transition-state theory on r²SCAN+rVV10 gives HfCl4 adsorbed on a full inhibitor layer of diethyl disulfide (bound by Et2S2 → 2 C2H5S*; 2.7 per nm²) on W(110) (clean surface) (1.48 nm² of surface per supercell) (remark: not checked against measurements; with estimated vibrations) a base-10 logarithm of the rate constant for desorption of the intact molecule in s⁻¹ at 150 °C of 12.4.
transition-state theory on HSE06-D3(BJ)//r²SCAN+rVV10 predicts that pentakis(dimethylamido)tantalum adsorbed on a full inhibitor layer of acetic acid (bound by AcOH + OH* → C2H3O2* + H2O; 0.7 per nm²) on methylated amorphous SiO2 with 2.8 × 10¹⁴ Si-CH3/cm² and 1.4 × 10¹⁴ OH/cm² (SiOCH model) (1.45 nm² of surface per supercell) (remark: not checked against measurements; one patch of a glass that a learned potential made; the slab may have a lower form; with estimated vibrations) has a base-10 logarithm of the rate constant for desorption of the intact molecule in s⁻¹ at 150 °C of 11.8.
transition-state theory on r²SCAN+rVV10 gives tricarbonyl(trimethylenemethane)ruthenium adsorbed on a full inhibitor layer of ethanol (bound by EtOH + OH* → C2H5O* + H2O; 5.4 per nm²) on a-Al2O3 with an OH site density of 7.2 sites/nm² (1.11 nm² of surface per supercell) (remark: not checked against measurements; one patch of a glass that a learned potential made; the slab has a lower form; with estimated vibrations) a base-10 logarithm of the rate constant for desorption of the intact molecule in s⁻¹ at 150 °C of 12.1.
transition-state theory on optB88-vdW//r²SCAN+rVV10 gives SnCl4 adsorbed on Si(100)-(2×1):Cl with one Cl per dimer atom (1.18 nm² of surface per supercell) (remark: not checked against measurements) a base-10 logarithm of the rate constant for desorption of the intact molecule in s⁻¹ at 150 °C of 12.1 and a base-10 logarithm of the rate constant for desorption of the intact molecule in s⁻¹ at 250 °C of 12.9.
transition-state theory on rev-vdW-DF2//r²SCAN+rVV10 predicts that methoxo(methyl)bis(methylcyclopentadienyl)hafnium adsorbed on a full inhibitor layer of trimethoxy(propyl)silane (bound by Si(nPr)(OMe)3 → SiC6H15O3* + ½ H2; 1.9 per nm²) on bare Ru(0001) (1.57 nm² cell) (remark: not checked against measurements; with estimated vibrations) has a base-10 logarithm of the rate constant for desorption of the intact molecule in s⁻¹ at 150 °C of 12.0.
transition-state theory on optB88-vdW//r²SCAN+rVV10 predicts that tetrakis(ethylmethylamido)hafnium adsorbed on a full inhibitor layer of butanethiol (bound by BuSH → C4H9S* + ½ H2; 6.1 per nm²), less one molecule per cell, on Cu(111) (clean surface) (1.48 nm² of surface per supercell) (remark: not checked against measurements; with estimated vibrations) has a base-10 logarithm of the rate constant for desorption of the intact molecule in s⁻¹ at 150 °C of 10.7 and a base-10 logarithm of the rate constant for desorption of the intact molecule in s⁻¹ at 250 °C of 12.5.
transition-state theory on r²SCAN+rVV10 gives triethylaluminium adsorbed on a full inhibitor layer of butanethiol (bound by BuSH → C4H9S* + ½ H2; 5.9 per nm²), less one molecule per cell, on Mo(110) (clean surface) (1.54 nm² of surface per supercell) (remark: not checked against measurements; with estimated vibrations) a base-10 logarithm of the rate constant for desorption of the intact molecule in s⁻¹ at 150 °C of 12.6.
transition-state theory on optB88-vdW//r²SCAN+rVV10 predicts that bis(cyclopentadienyl)dihydridomolybdenum adsorbed on a full inhibitor layer of aniline (bound by aniline → C6H6N* + ½ H2; 4.5 per nm²), less one molecule per cell, on clean (100) surface of TiN (1.78 nm² of surface per supercell) (remark: not checked against measurements; with estimated vibrations) has a base-10 logarithm of the rate constant for desorption of the intact molecule in s⁻¹ at 150 °C of 9.9, a base-10 logarithm of the rate constant for desorption of the intact molecule in s⁻¹ at 250 °C of 11.2 and a base-10 logarithm of the rate constant for desorption of the intact molecule in s⁻¹ at 350 °C of 12.2.